Simulation summary

clean monoclinic HfO2(001) slab, surface Hf atom (bonded to 5 O, and to 2 F of the adsorbate; 0.8 Å below the adsorbate-free surface's top heavy atom) beside intact adsorbed WF6, coverage = 0.95/nm2 by PBEsol ΔSCF on r²SCAN+rVV10 geometries (remark: its lab check passed, but had no case like this; the surface is metastable, as it has a lower form; its calibration, in a metal, may not carry over; at best metastable, as a reacted form is lower; a bond of the surface opens; less sure for a transition metal in a compound) => Hf 4f7/2 binding energy (referenced to the vacuum level of the adsorbate-free surface, calibrated to one measured line) 22.02 eV